[r2SCAN+rVV10] ZnHPO₄·H₂O (space group P1̄): electron mass (at 19° from [110]) = 0.46 m_e, electron mass (across that direction) = 0.48 m_e
[r2SCAN] GaNi₉B₈ (space group Cmcm): electrons per atom (filled shells, B 2p) = 2.7, band centre from the Fermi level (filled shells, B 2p) = -6.03 eV